Calculated properties

scalar-relativistic MP2 gives a homonuclear pair of neutral lanthanum atoms in isolation (lowest electronic state found, relative to the separate atoms) (remark: not checked against measurements) an E_int at R = 1.5 Å of 56.08 eV, an E_int at R = 1.6 Å of 37.62 eV, an E_int at R = 1.8 Å of 16.02 eV, an E_int at R = 2 Å of 5.410 eV, an E_int at R = 2.2 Å of 0.137 eV and an E_int at R = 2.4 Å of -2.037 eV.